First-principles data

| compound | symmetry | system | theory | remark | result |
|---|---|---|---|---|---|
| Al₆PAs₅ | C2 | neutral vacancy on the As sublattice (V_As) (site 3 of 3), supercell size: 48 atoms, reference: pure elements | HSE | - | defect formation energy 4.5 eV |
| yttrium boride (YB₄) | P4/mbm | Ag at the Y position (Ag_Y), 1-in-8 replacement | r²SCAN | - | ΔE_sub 4.9 eV |
| tantalum aluminum carbide (Ta₃Al₂C) | P4₁32 | B at the C position (B_C), 1-in-4 replacement | r²SCAN | - | ΔE_sub 0.6 eV |
| Ga₄NAs₂Sb | Fmm2 | - | HSE | - | a-axis length 7.815 Å; unit cell dimension b 7.817 Å; c-axis lattice parameter 10.72 Å; density 5.726 g cm⁻³; average nearest-neighbor distance 2.196 Å; average distance from As to its 4 nearest neighbors 2.457 Å |
| lanthanum platinum germanide (LaPt₂Ge) | Cmcm | - | HLE17 | - | electronic DOS in a window of about ±0.2 eV centered on the Fermi energy 0.920 states/eV per atom |
| Sc-Fe-Ga compound Sc₄FeGa | - | (010)-oriented film, slab thickness of about 12 Å, indexed in the ordered cell, Sc atoms nearest the surface replaced with Mg | GGA-PBEsol | - | average nearest-neighbor distance 2.612 Å; z_max − z_min of the atomic positions 9.860 Å; nearest-neighbour distance from a substitution site to the rest of the slab 2.664 Å |
| SnGeSeTe | R3m | (010) surface, 8.3 Å film | AM05 | doubtful: it includes the strain energy of another functional's geometry | E_surf 0.3 J/m^2 |
| In₂PdPt₂Zr₃Mg (010) surface | Amm2 | film thickness 13.1 Å | HSE | doubtful: it includes the strain energy of another functional's geometry | E_surf 1.8 J/m^2 |